[r2SCAN+rVV10//rev-vdW-DF2] reaction N2H4* + O* → NH2NH* + OH* on Mo(110) precovered with 10.7 O per nm², A = 1.12 nm² (remark: not checked against measurements; the layer has a lower arrangement that the search missed): surface reaction energy ΔE, each adsorbate in its own cell = -0.30 eV
[rev-vdW-DF2//r2SCAN+rVV10] clean (0001) facet of Ru, reaction HfCp(NMe2)3 → Hf(C5H5)(NMe2)2* + NMe2* (HfCp(NMe2)3 = (cyclopentadienyl)tris(dimethylamido)hafnium) at a full inhibitor layer of trimethylamine (bound by NMe3 → C3H8N* + ½ H2; 3.2 per nm²), less one molecule per cell,, supercell area of 1.57 nm² (remark: not checked against measurements; the inhibitors move aside, over an unknown barrier): ΔE, separated reactants → adsorbed products = 1.34 eV